Computed values

H-saturated Si(100)-2×1 (two H per dimer, one on each Si), band of the rock of CH3 bonded to N (mixed with the rock of CH3 bonded to C; the higher in wavenumber of 2 such; 2 modes per cell) at the reacting site after the step Si-H* + Hf(NEtMe)4 → Si-Hf(NEtMe)3* + HNEtMe, 1.2 nm² cell by rev-vdW-DF2 (remark: the product may have lower forms) → intensity-weighted band centre (harmonic) 1205 cm⁻¹
SiO$_2$ (amorphous, surface OH: 4.1 nm⁻²), band of the bend of OH bonded to Si (the higher in wavenumber of 2 such; one mode per cell) at the reacting site before the step O-SiHCl2* + H2O → O-SiHCl(OH)* + HCl (earlier: SiHCl3 binds at O-H and loses Cl as HCl), 1.5 nm² cell by PBEsol (remark: such values missed their lab check in r2SCAN+rVV10; one small patch, and a learned potential made the glass) → harmonic frequency ω 1178 cm⁻¹